| Compound | Case | Method | Remark | Result |
|---|---|---|---|---|
| amorphous Ga-Zn oxide (Ga:Zn = 5:1) | Ga atom (bonded to 5 O; 3.54 Å from the defect) at an O vacancy (charge 0; the missing O was bonded to 3 Ga and 1 Zn; nearest metals Ga at 1.4 Å, Ga at 1.8 Å, Zn at 2.6 Å, Ga at 2.8 Å and Ga at 3.5 Å) | LAK on r2SCAN geometries | such values missed their lab check; a learned potential made the glass; includes a lasting rearrangement of the glass | C_Q(⁷¹Ga) 21.1 MHz |
| amorphous gallium-zinc oxide (2:1 Ga:Zn) | Ga atom (with a share of the trapped electrons; neighbours O at 1.84, 1.91 and 1.95 Å; nearest metal Ga at 2.52 Å; 1.59 Å from the defect) at an O vacancy (charge 0; the missing O was bonded to 2 Ga and 1 Zn; nearest metals Ga at 1.5 Å, Ga at 1.6 Å, Zn at 2.4 Å, Zn at 3.1 Å and Ga at 3.2 Å) | HSE06 on r2SCAN geometries | such values missed their lab check; a learned potential made the glass | C_Q(⁷¹Ga) 16.4 MHz; asymmetry parameter η of the electric field gradient tensor 0.76 |
| amorphous indium-gallium oxide (1:5 In:Ga) | Ga atom (bonded to 4 O; to 5 O without the defect; 2.28 Å from the defect) at an O vacancy holding one H (charge +1; as H on metal; the missing O was bonded to 1 In and 2 Ga; nearest metals Ga at 1.7 Å, In at 2.1 Å, Ga at 2.3 Å, Ga at 3.2 Å and Ga at 3.4 Å) | r2SCAN meta-GGA | such values missed their lab check; a learned potential made the glass | C_Q(⁷¹Ga) 22.6 MHz; asymmetry parameter η of the electric field gradient tensor 0.65 |